Compound, Symmetry, Case, Functional, Largest screened d-shell local moment in the paramagnetic phase [μB], max. d-shell μ_inst [μB]
monoclinic RhSbS₃, P2₁/m, "two-dimensional structure, 1 layer", PBEsol+DMFT, 0.033, 1.177